Simulation summary

a free-standing (111) film of 3 cation layers cut from polar orthorhombic (Pca21) Hf0.5Zr0.5O2, polar axis c, Hf and Zr in alternate planes, with 1 × (OH⁻ added on the positive face and H⁺ added on the negative face) per 45 Å² cell
functional: r²SCAN+rVV10
remark: not checked against measurements
deviation of the cation interplanar spacing d_1,2 from its bulk value (planes indexed from the surface with positive polarization charge): 0.6 %
deviation of the cation interplanar spacing d_2,3 from its bulk value (planes indexed from the surface with positive polarization charge): -0.6 %

free-standing ZrO₂ slab (parent phase: tetragonal P42/nmc, orientation: (100), cation layers: 8), indexed on a 3.6 × 3.6 × 5.2 Å cell, with 3 HF taken up on each face per 37 Å² cell
functional: r²SCAN+rVV10
remark: not checked against measurements; it may have no barrier to the lower form; sensitive to the arrangement of H; only metastable
bulk-referenced out-of-plane strain between cation planes 1 and 2 (labeled from the higher-vacuum-level side): -2.5 %
bulk-referenced out-of-plane strain between cation planes 2 and 3 (labeled from the higher-vacuum-level side): 0.6 %
bulk-referenced out-of-plane strain between cation planes 3 and 4 (labeled from the higher-vacuum-level side): -0.8 %
bulk-referenced out-of-plane strain between cation planes 4 and 5 (labeled from the higher-vacuum-level side): 0.3 %
bulk-referenced out-of-plane strain between cation planes 5 and 6 (labeled from the higher-vacuum-level side): 2.1 %
bulk-referenced out-of-plane strain between cation planes 6 and 7 (labeled from the higher-vacuum-level side): 2.3 %